DFT results

We ran HSE06 on Ga3U (P4/mmm) (remark: not the ground state) and found that its net moment is 0.0 μB per atom.